DFT results

1. TaMoSe₂Te₂ [P6̄m2]: LDA average DOS within approximately ±0.2 eV of the Fermi level 0.784 states/eV per atom
2. HfZr2N3 [I4/mmm], on the lattice of HfTi2N3: LDA average DOS within approximately ±0.2 eV of the Fermi level 0.265 states/eV per atom
3. Sn₄SSeTe₂ [Pm], using the Ge₄SSeTe₂ cell parameters: rev-vdW-DF2 (remark: doubtful) average DOS within approximately ±0.2 eV of the Fermi level 0.056 states/eV per atom
4. YPtCu₄ [F4̄3m]: r2SCAN average DOS within approximately ±0.2 eV of the Fermi level 0.574 states/eV per atom
5. copper antimony diselenide [R3m]: PBE average DOS within approximately ±0.2 eV of the Fermi level 0.422 states/eV per atom
6. fluorite-type cobalt disilicide [Fm3̄m]: r2SCAN average DOS within approximately ±0.2 eV of the Fermi level 0.324 states/eV per atom, average v_F 7.872 10⁵ m/s
7. Pb₂RuSnO₆ [I4/m]: SCAN average DOS within approximately ±0.2 eV of the Fermi level 0.847 states/eV per atom, largest atomic spin magnetic moment 0.000 μB
8. hcp Cu [P63/mmc], +3% biaxial strain in the (11-20) plane: PBEsol average DOS within approximately ±0.2 eV of the Fermi level 0.326 states/eV per atom, average v_F 9.694 10⁵ m/s
9. niobium(IV) oxide [P4₂/mnm], using the TiO₂ cell parameters: r2SCAN average DOS within approximately ±0.2 eV of the Fermi level 0.578 states/eV per atom
10. Fe2Co2MnNi [P4/mmm]: PBEsol average DOS within approximately ±0.2 eV of the Fermi level 0.946 states/eV per atom, spin polarisation near the Fermi level -54.83 %, largest atomic spin magnetic moment 3.146 μB
11. RuFe [Cmmm]: LDA average DOS within approximately ±0.2 eV of the Fermi level 1.416 states/eV per atom, average v_F 3.499 10⁵ m/s, spin polarisation near the Fermi level -3.75 %, largest atomic spin magnetic moment 2.505 μB
12. AgAl [R3̄m]: PBE average DOS within approximately ±0.2 eV of the Fermi level 0.293 states/eV per atom, Drude plasma energy ħω_p averaged over directions 7.414 eV, intraband plasma energy for polarisation parallel to the basal plane 7.543 eV, Drude ħω_p (c-axis component) 7.151 eV, orientation-averaged ρλ product 10.40 10⁻¹⁶ Ω m², bulk resistivity × MFP, basal plane 10.19 10⁻¹⁶ Ω m²
13. CaCu5 [P6/mmm], +1% biaxial strain in the (11-20) plane: PBE average DOS within approximately ±0.2 eV of the Fermi level 0.420 states/eV per atom
14. Ba₂Hf₂P₃I₃ [P6̄m2]: MS2 average DOS within approximately ±0.2 eV of the Fermi level 0.217 states/eV per atom
15. TaMo2N3 [P-3m1]: PBE average DOS within approximately ±0.2 eV of the Fermi level 0.561 states/eV per atom
16. ordered Hf₀.₂₅Zr₀.₇₅N [Cmmm]: PBE average DOS within approximately ±0.2 eV of the Fermi level 0.316 states/eV per atom